Calculated properties

At the DFT-r2SCAN level, rhombohedral KNbO3 (R3m) shows an optical dielectric constant calculated with r2SCAN of 4.87. Experiment gives KNbO3 (Amm2) an electronic permittivity of 4.69.
At the DFT-r2SCAN level, orthorhombic In1 P1 Si2 (Pmn21) shows an optical dielectric constant calculated with r2SCAN of 11.05.